Simulation summary

rev-vdW-DF2//r²SCAN+rVV10 predicts that the removal of one surface atom as CF4(g) on initially bare diamond(100), with symmetric dimers (2×1), after adsorbing 11.9 HF per nm² (lateral cell area of 1.01 nm²) (remark: not checked against measurements; an upper bound; r2SCAN+rVV10's magnetism here may be an artefact) has a removal energy (at the easiest site found, with any ligands taken from the surface) of 6.32 eV.
RPBE//r²SCAN+rVV10 predicts that the removal of one surface atom as GeF(g) on half-OH, half-H terminated Ge(100)-(2×1) surface (one of each per dimer, every OH on the same side of the row) with F in place of 2.3 OH per nm² (lateral cell area of 1.28 nm²) (remark: not checked against measurements; an upper bound) has a removal energy (at the easiest site found, with any ligands taken from the surface) of 3.52 eV.
rev-vdW-DF2//r²SCAN+rVV10 predicts that the removal of one surface atom as CF4(g) on HF-covered 4H-SiC(11-20) (7.5 HF per nm², starting from the bare surface) (lateral cell area of 1.07 nm²) (remark: not checked against measurements; an upper bound) has a removal energy (at the easiest site found, with any ligands taken from the surface) of 13.23 eV.
HSE06//r²SCAN+rVV10 predicts that the removal of one surface atom as SiF4(g) on Si(100)(2×1)-Br (one Br atop each dimer atom) with 5.1 F per nm² substituted for Br (lateral cell area of 1.18 nm²) (remark: not checked against measurements; an upper bound) has a removal energy (at the easiest site found, with any ligands taken from the surface) of 4.44 eV.